Computed values

compound	space group	system	method	remark	result
Cu₂Ti₃O(001) surface	P4₁32	8.3 Å thin film	HSE	-	work function 3.75 eV
Sn₂PtNi₃La₄	Cm	-	GGA-PBEsol	-	volume 22.6 Å³/atom
Al₄RhEuSi₂	P4/mmm	Ru incorporated on the Rh sublattice, 1/4 substitution	r²SCAN	-	density of states within about 0.4 eV of the Fermi level 0.454 states/eV per atom; spin polarisation near the Fermi level 48.51 %; net spin moment of the cell 27.54 μB; largest spin moment on one atom 6.821 μB
Y2AuSi2	P4/mbm	(100) surface, 6.8 Å film	v2-sregTM	-	work function 3.20 eV
Ga5AlN2As4	Cm	Ge substituting for As (site 4 of 4), 1 in 12	GGA-PBEsol	doubtful: it relaxed to a cell whose proportions differ from the given one's by over 8%	density of states within about 0.4 eV of the Fermi level 0.107 states/eV per atom
In₂ZnSiO₆	R3̄	Sn incorporated on the Si sublattice, 1/4 substitution	HSE	doubtful: it includes the strain energy of another functional's geometry	substitution energy 3.81 eV
VTaRuTiO₈	Imm2	-	GGA-PBEsol	-	net moment 0.01 μB/atom
low-pressure magnesium boron nitride	-	Fe incorporated on the B sublattice, 1/8 substitution	r2SCAN+rVV10	doubtful	calculated widest gap near the Fermi level 1.659 eV